Computed values

At the rev-vdW-DF2 level, Co(tmeda)Cl2 adsorbed on Si-terminated CoSi2(111) precovered with 6.1 I per nm² (1.49 nm² cell, tmeda: tetramethylethylenediamine) (remark: an adsorbed state may be short-lived) shows a length of the Co–N bond in the adsorbed state of 2.02 Å, a r_max(C–N), adsorbate-internal bonds of 1.49 Å, a carbon–carbon bond length in the adsorbate of 1.51 Å and a r_max(Co–Cl), adsorbate-internal bonds of 2.17 Å.